First-principles data

crystal, case, method, remark, result
GaN(10-10) with one NH2 on each surface Ga atom and one H on each surface N atom, "surface N atom (bonded to 3 H and Ga; donating an H bond to Cl, donating an H bond to N; 0.1 Å above the adsorbate-free surface's top heavy atom) beside reacted HCl (split into Cl (with no bond to the surface) and H (on N)), coverage 1.01 × 10¹⁴ cm⁻²", r2SCAN on r2SCAN+rVV10 geometries, other products may be lower, "ground-state Bader charge of N -1.38 e; Bader charge on N in the core-hole state, including the charge of the hole -1.33 e"
bare β-Si3N4(0001), "surface N atom (bonded to 3 Si; 0.4 Å below the adsorbate-free surface's top heavy atom; one of 2 alike) beside reacted NF3 (split into N (on N) and 3 × F (on Si)), coverage 0.67 per nm²", r2SCAN on r2SCAN+rVV10 geometries, "the surface is metastable, as it has a lower form; other products may be lower", "ground-state Bader charge of N -2.24 e; Bader charge on N in the core-hole state, including the charge of the hole -1.68 e; range of initial-state N 1s core-level shifts among like atoms (max − min) 0.10 eV"
wurtzite aluminum nitride, "N-Y pair (N_{i}–Y_{Al}), charge -3, atom: N with 5 Al at 2.00 to 2.02 Å, 1 Y at 2.13 Å and 3 N at 2.28 to 2.39 Å, part of the defect", r2SCAN, -, ground-state Bader charge of N -2.30 e; shift in the QTAIM atomic charge of N from its value in the defect-free crystal 0.10 e